crystal  symmetry  system  method  net spin magnetization summed over all Hf sites [electrons]  net spin magnetization summed over all O sites [electrons]
monoclinic HfO₂  P2₁/c  Hf interstitial, defect charge +3, electron spin 1/2, point symmetry ~C1  PBEsol on HSE06 geometries  0.70  0.30